| formula | system | functional | remark | result |
|---|---|---|---|---|
| amorphous oxide with a metal composition of In:Ga:Zn = 1:3:2 | O atom (of a hydroxyl; neighbours Ga at 1.95 Å (which has 5 O), Ga at 1.99 Å (5 O); H at 0.974 Å; 0.97 Å from the defect) at interstitial H (charge +1; as a hydroxyl; nearest metals Ga at 2.5 Å, Ga at 2.5 Å, Ga at 3.3 Å, Zn at 3.4 Å and Ga at 3.5 Å) | r2SCAN with a full core hole | such values missed their lab check; a learned potential made the glass | shift in the O K-edge absorption threshold with respect to the same atom without the defect 1.91 eV; O K-edge XAS centroid shift vs. the same atom in the defect-free structure 0.38 eV |
| amorphous In-Ga-Zn oxide (In:Ga:Zn = 2:1:2) | O atom (neighbours Ga at 1.88 Å (which has 5 O), Zn at 2.04 Å (4 O), In at 2.18 Å (4 O), In at 2.25 Å (6 O); 2.43 Å from the defect) at an O vacancy (charge +2; the missing O was bonded to 2 In and 1 Zn; nearest metals In at 1.7 Å, In at 2.4 Å, Zn at 2.8 Å, Ga at 3.1 Å and Zn at 3.5 Å) | r2SCAN with a full core hole | such values missed their lab check; a learned potential made the glass | shift in the O K-edge absorption threshold with respect to the same atom without the defect -0.24 eV; O K-edge XAS centroid shift vs. the same atom in the defect-free structure -0.28 eV |
| non-crystalline In-Zn oxide of metal composition In:Zn = 5:1 | O atom (neighbours In at 2.11 Å (which has 5 O), In at 2.25 Å (6 O), In at 2.30 Å (5 O), In at 2.34 Å (6 O); 2.25 Å from the defect) at an O vacancy (charge +2; the missing O was bonded to 4 In; nearest metals In at 2.3 Å, In at 2.7 Å, In at 2.7 Å, In at 2.8 Å and In at 3.4 Å) | LAK with a full core hole on r2SCAN geometries | such values missed their lab check; a learned potential made the glass | shift in the O K-edge absorption threshold with respect to the same atom without the defect 0.17 eV; O K-edge XAS centroid shift vs. the same atom in the defect-free structure -0.44 eV |
| amorphous oxide with a metal composition of In:Ga:Zn = 3:2:1 | O atom (neighbours Ga at 1.90 Å (which has 5 O), Zn at 1.93 Å (4 O), Zn at 1.97 Å (5 O), In at 2.64 Å (5 O); 2.66 Å from the defect) at an O vacancy (charge +2; the missing O was bonded to 2 In, 1 Ga and 1 Zn; nearest metals In at 2.4 Å, In at 2.5 Å, Ga at 2.6 Å, Zn at 2.9 Å and Zn at 3.0 Å) | r2SCAN with half a core hole | such values missed their lab check; a learned potential made the glass | shift in the O K-edge absorption threshold with respect to the same atom without the defect -0.68 eV; O K-edge XAS centroid shift vs. the same atom in the defect-free structure -0.12 eV |
| non-crystalline In-Zn oxide of metal composition In:Zn = 2:1 | O atom (of a hydroxyl; neighbours Zn at 2.12 Å (which has 4 O), In at 2.13 Å (5 O), In at 2.25 Å (6 O); H at 1.023 Å; 1.02 Å from the defect) at interstitial H (charge +1; as a hydroxyl; nearest metals In at 2.6 Å, In at 2.7 Å, In at 2.7 Å, Zn at 2.8 Å and In at 2.9 Å) | LAK with a full core hole on r2SCAN geometries | such values missed their lab check; a learned potential made the glass; includes a lasting rearrangement of the glass | shift in the O K-edge absorption threshold with respect to the same atom without the defect 1.51 eV; O K-edge XAS centroid shift vs. the same atom in the defect-free structure 1.17 eV |
| non-crystalline In-Ga oxide of metal composition In:Ga = 1:5 | O atom (neighbours Ga at 1.86 Å (which has 5 O), Ga at 1.87 Å (4 O), Ga at 1.90 Å (5 O); 3.82 Å from the defect) at an O vacancy (charge 0; the missing O was bonded to 3 Ga; nearest metals Ga at 1.5 Å, Ga at 1.8 Å, Ga at 2.1 Å, Ga at 3.2 Å and Ga at 3.5 Å) | r2SCAN with a full core hole | such values missed their lab check; a learned potential made the glass | shift in the O K-edge absorption threshold with respect to the same atom without the defect 0.46 eV; O K-edge XAS centroid shift vs. the same atom in the defect-free structure -0.21 eV |
| amorphous oxide with a metal composition of In:Ga:Zn = 3:1:1 | O atom (of a hydroxyl; neighbours In at 2.18 Å (which has 6 O), In at 2.21 Å (6 O), In at 2.44 Å (6 O); H at 0.994 Å; 0.99 Å from the defect) at interstitial H (charge +1; as a hydroxyl; nearest metals Zn at 2.2 Å, In at 2.4 Å, In at 2.6 Å, Ga at 2.6 Å and In at 2.9 Å) | r2SCAN with a full core hole | such values missed their lab check; a learned potential made the glass | shift in the O K-edge absorption threshold with respect to the same atom without the defect 1.82 eV; O K-edge XAS centroid shift vs. the same atom in the defect-free structure 1.19 eV |
| non-crystalline Ga-Zn oxide of metal composition Ga:Zn = 2:1 | O atom (neighbours Zn at 1.86 Å (which has 3 O), Ga at 1.90 Å (4 O), Ga at 1.90 Å (4 O); 3.92 Å from the defect) at an O vacancy (charge +2; the missing O was bonded to 2 Ga and 1 Zn; nearest metals Ga at 2.0 Å, Ga at 2.3 Å, Zn at 2.5 Å, Ga at 3.1 Å and Ga at 3.4 Å) | r2SCAN with a full core hole | such values missed their lab check; a learned potential made the glass; includes a lasting rearrangement of the glass | shift in the O K-edge absorption threshold with respect to the same atom without the defect 0.04 eV; O K-edge XAS centroid shift vs. the same atom in the defect-free structure -0.19 eV |
| non-crystalline Ga-Zn oxide of metal composition Ga:Zn = 1:5 | O atom (neighbours Ga at 1.87 Å (which has 4 O), Zn at 1.91 Å (3 O), Zn at 2.07 Å (4 O), Zn at 2.10 Å (4 O); 2.84 Å from the defect) at an O vacancy (charge +2; the missing O was bonded to 4 Zn; nearest metals Zn at 1.9 Å, Zn at 2.4 Å, Zn at 2.7 Å, Zn at 2.8 Å and Ga at 3.1 Å) | r2SCAN with a full core hole | such values missed their lab check; a learned potential made the glass; includes a lasting rearrangement of the glass | shift in the O K-edge absorption threshold with respect to the same atom without the defect -0.17 eV; O K-edge XAS centroid shift vs. the same atom in the defect-free structure 0.29 eV |
| amorphous In-Ga-Zn oxide (In:Ga:Zn = 2:2:1) | O atom (of a hydroxyl; neighbours Zn at 2.02 Å (which has 4 O), Ga at 2.03 Å (5 O), In at 2.30 Å (6 O); H at 0.971 Å; 0.97 Å from the defect) at interstitial H (charge +1; as a hydroxyl; nearest metals Ga at 2.4 Å, In at 2.5 Å, Ga at 2.5 Å, Zn at 2.6 Å and Ga at 2.9 Å) | r2SCAN with a full core hole | such values missed their lab check; a learned potential made the glass | shift in the O K-edge absorption threshold with respect to the same atom without the defect 1.37 eV; O K-edge XAS centroid shift vs. the same atom in the defect-free structure 0.80 eV |
| non-crystalline In-Ga oxide of metal composition In:Ga = 2:1 | O atom (of a hydroxyl; neighbours In at 2.18 Å (which has 6 O), Ga at 2.24 Å (6 O), In at 2.25 Å (6 O); H at 0.979 Å; 0.98 Å from the defect) at interstitial H (charge +1; as a hydroxyl; nearest metals Ga at 2.6 Å, In at 2.7 Å, In at 2.8 Å, In at 2.8 Å and Ga at 3.1 Å) | LAK with a full core hole on r2SCAN geometries | such values missed their lab check; a learned potential made the glass | shift in the O K-edge absorption threshold with respect to the same atom without the defect 2.52 eV; O K-edge XAS centroid shift vs. the same atom in the defect-free structure 0.83 eV |
| amorphous InGaZnO4 (cooled at 270 K/ps) | O atom (of those within 4 Å) whose 1s level changes most at an O vacancy (charge 0) | LAK with a full core hole on r2SCAN geometries | such values missed their lab check; a learned potential made the glass; some sites may ionize in a larger cell; some sites aren't minima in HSE06; some sites include a lasting rearrangement of the glass | mean shift of the O K-edge absorption onset relative to the same atom in the defect-free structure (32 sites) -0.34 eV; defect-induced shift of the O K-edge XAS onset for the same atom (lowest of 32 sites) -1.03 eV; chemical shift of the O K absorption edge onset relative to the same atom with no defect (top of the range over 32 sites) 0.22 eV; variability (1 SD) of the O K-edge absorption threshold shift across 32 sites 0.32 eV; average defect-induced shift in the oxygen K-edge absorption onset over the 3 sites with 2 Ga and 1 Zn bonded neighbours, each referenced to the same atom without the defect -0.19 eV; O K-edge NEXAFS onset shift from the defect-free reference at the same atom, averaged over 3 sites with 2 In, 1 Ga and 1 Zn nearest neighbors -0.53 eV |